a collision-limit estimate on r2SCAN-D4//PBE0-D3(BJ) gives the gas-phase reaction GeCl3(NHMe) → GeCl3 + NHMe (remark: not checked against measurements) an upper bound on log10(k∞/s⁻¹) at 200 °C of -13.4, an upper bound on log10(k∞/s⁻¹) at 300 °C of -7.8 and an upper bound on log10(k∞/s⁻¹) at 400 °C of -3.8.

harmonic transition-state theory on r2SCAN+rVV10//rev-vdW-DF2 predicts that the splitting of surface-bound SiCl2N(C(CH3)(NCH(CH3)2))(CH(CH3)2) into surface-bound SiCl2 and N,N'-diisopropylacetamidinate fragments on the Si-terminated (111) face of NiSi2 (iPr-amd: N,N'-diisopropylacetamidinate) (remark: the same calculation in rev-vdW-DF2 missed its lab check on barriers) has a log₁₀ of the forward rate constant kf (s⁻¹) at 200 °C of 2.5, a log₁₀ of the forward rate constant kf (s⁻¹) at 300 °C of 4.3, a log₁₀ of the forward rate constant kf (s⁻¹) at 400 °C of 5.6 and a log10 of the reverse rate coefficient in s⁻¹ per surface site at 300 °C, for unit coverages of the reacting species of 3.5.